First-principles data

| Compound | Case | Functional | Remark | Result |
|---|---|---|---|---|
| amorphous HfO$_{2}$ film on amorphous Al$_{2}$O$_{3}$ | Al atom (bonded to 3 O at 1.81 to 1.86 Å and 1 Hf at 2.99 Å; 1.6 Å from the defect's centre; 0.2 Å into the amorphous HfO2 from the interface) at an O vacancy (charge -1; spin moment 1 μB; 1.7 Å into the amorphous HfO2 from the interface) in a stack | PBEsol ΔSCF on HSE06 geometries | atoms' shifts narrowly missed their lab check; one small model of the interface; includes a wider rearrangement of the stack; the frozen core made Al's shifts 12% off in test molecules; the band offset between the layers probably has the wrong sign | initial-state term of the Al 2p XPS chemical shift, measured from the mean peak position within the amorphous Al$_{2}$O$_{3}$ layer of the model without the defect -0.19 eV; total minus initial-state Al 2p BE shift, both measured from the mean line inside the amorphous Al$_{2}$O$_{3}$ with the defect absent -0.97 eV |
| Al2O3 on 4H-SiC(0001) | Al atom (bonded to 3 O at 1.80 to 1.88 Å and 1 C at 1.99 Å; 3.1 Å from the defect's centre; 0.9 Å into the amorphous Al2O3 from the interface at the C face (000-1) of 4H-SiC) at a C dangling bond (backed by three Si) (charge 0; spin moment 1 μB; 1.1 Å into the 4H-SiC from the interface at the C face (000-1) of 4H-SiC) in a stack | PBEsol ΔSCF on HSE06 geometries | atoms' shifts narrowly missed their lab check; one small model of the interface; the frozen core made Al's shifts 12% off in test molecules | initial-state contribution to the Al 2p core-level shift relative to the same atom without the defect -0.07 eV; core-hole screening contribution to the Al 2p shift with respect to the same atom in the absence of the defect -0.02 eV |
| Al$_{0.25}$Ga$_{0.75}$N coherently grown on (0001)-oriented GaN | Al atom (bonded to 3 N at 1.88 to 1.89 Å; 1.9 Å from the defect's centre; 1.0 Å into the Al0.25Ga0.75N from the interface at the N face (000-1) of GaN) at an N vacancy (charge 0; spin moment 1 μB; 0.9 Å into the GaN from the interface at the N face (000-1) of GaN) in a stack | PBEsol ΔSCF on HSE06 geometries | atoms' shifts narrowly missed their lab check; one small model of the interface; the alloy is an ordered stand-in; the frozen core made Al's shifts 12% off in test molecules | initial-state contribution to the Al 2p core-level shift relative to the same atom without the defect 0.72 eV |